{"compound": "monoclinic Zr2Ta2WC5", "space_group": "Cm", "method": "r2SCAN+rVV10", "density of electronic states g(E) within roughly 0.4 eV on either side of the Fermi level [states/eV per atom]": 0.281}
{"compound": "trigonal Ga7AlSe7S", "space_group": "P3m1", "system": "Ge(Ga) defect (site 4 of 7), on 1 of 21 sublattice sites", "method": "r2SCAN+D3(BJ)", "remark": "doubtful", "total spin magnetic moment of the cell [μB]": 0.250, "largest local magnetic moment (spin contribution) [μB]": 0.043}